compound	symmetry	system	functional	remark	result
orthorhombic WPt₂Ni	Pmmm, No. 47	-	PBEsol	-	volume 14 Å³/atom
Hf2ZrS4Te2	P3m1	-	LDA	-	density of states within about 0.2 eV of the Fermi level 0.269 states/eV per atom
sinoite (disilicon dinitride oxide)	-	-0.5% uniaxial deformation along [001]	PET-OMat-S (machine-learned potential)	-	mean lattice thermal conductivity at 300 K 70.12 W/(m K); mean lattice thermal conductivity at 300 K with a single isotope of each element 71.18 W/(m K)
Sn3Ge2SiN8	R3m	-	PBEsol	without LO-TO splitting	top optical phonon 779 cm-1
monoclinic CdSbP	C2, No. 5	uniaxial strain ∥ [100]: +1.5%, transverse dimensions constant	r2SCAN	-	calculated smallest direct gap 1.067 eV
B4P2AsSb	Amm2	-	M11-L	-	hole mass (harmonic mean over directions) 0.263 m_e
tetragonal SrCaS₆	P-4, No. 81	-	PBEsol	-	hole mass (harmonic mean over directions) 1.179 m_e; shear modulus (Hill average) 29.53 GPa; Young's modulus (Hill average) 73.57 GPa; highest zone-centre vibration of the computed cell 449.4 cm⁻¹; energy of mixing from SrS3 and CaS3 in the P-421m structure 1.792 meV/atom; Poisson's ratio (Hill average) 0.246
monoclinic MnPd₂	C2/m, No. 12	-	BLYP	not the ground state; doubtful: it includes the strain energy of another functional's geometry	energy of formation -0.2 eV/atom